tetragonal As2BaCu2 (I4/mmm, No. 139), (100) slab, t_film = 4.2 Å / PBEsol / specific surface energy: 0.82 J/m^2
monoclinic CoFeNi (P2/m, No. 10), (001) slab, t_film = 6.1 Å / PBE / specific surface energy: 2.38 J/m^2
trigonal MoN2Ti (P-3m1, No. 164), (10-10) slab, t_film = 9.8 Å / LDA (remark: doubtful: it includes the strain energy of another functional's geometry) / specific surface energy: 2.48 J/m^2
rhombohedral BiIn2Sb (R3m, No. 160), (11-20) slab, t_film = 4.8 Å / PBE / specific surface energy: 0.24 J/m^2
dreyerite (BiO4V), (110) slab, t_film = 5.2 Å / r2SCAN+rVV10 (remark: doubtful: it includes the strain energy of another functional's geometry) / specific surface energy: 0.65 J/m^2
rhombohedral ordered SnS0.5Te0.5 (R-3m, No. 166), (11-20) slab, t_film = 6.4 Å / PBEsol / specific surface energy: 0.51 J/m^2
trigonal C3Ta2Ti (P-3m1, No. 164), (10-10) slab, t_film = 5.4 Å / PBEsol / specific surface energy: 4.19 J/m^2
hcp Ru (P63/mmc), (11-20) surface, 8.2 Å film / PET-MAD-S 1.6 (machine-learned potential) / specific surface energy: 3.49 J/m^2
orthorhombic ordered Mg0.5Zn0.5O (Pmc2_1, No. 26), (010) slab, t_film = 11.2 Å / LDA (remark: doubtful: it includes the strain energy of another functional's geometry) / specific surface energy: 1.55 J/m^2
orthorhombic CuSn4 (Ccce, No. 68), (110) slab, t_film = 11.1 Å / PET-OMat-S (machine-learned potential) / specific surface energy: 0.41 J/m^2
Ru2Ir (Immm), (100) surface, 5.4 Å film / PBE / specific surface energy: 2.90 J/m^2
alpha-O5Ti3, (001) slab, t_film = 14.6 Å / SevenNet-0 (machine-learned potential) / specific surface energy: 0.94 J/m^2
C49 Si2Ti (Cmcm, No. 63), (100) slab, t_film = 7.0 Å / PBE (remark: doubtful: it includes the strain energy of another functional's geometry) / specific surface energy: 1.93 J/m^2
orthorhombic IrO4Pt (Cmmm, No. 65), (100) slab, t_film = 6.4 Å / PBE / specific surface energy: 0.74 J/m^2
baddeleyite (O2Zr), (001) slab, t_film = 10.4 Å / revPBE (remark: doubtful: it includes the strain energy of another functional's geometry) / specific surface energy: 1.00 J/m^2; vs experiment: O2Zr (monoclinic, P21/c): mean surface energy 1.9 J/m² (surface enthalpy, derived from experimental data)
HfTiN2 (P4/mmm), (110) surface, 6.5 Å film / r²SCAN (remark: doubtful: it includes the strain energy of another functional's geometry) / specific surface energy: 1.51 J/m^2